Task: estimate the a hydrogen-like model (on r2SCAN's band mass) result for an Al_Cd center in AgAlCd2Se4 (I-42m, No. 121) (remark: a hydrogen-like estimate).
Answer: defect's donor level, below the conduction-band bottom 0.02 eV and defect's deepest level, from the nearer band edge 0.02 eV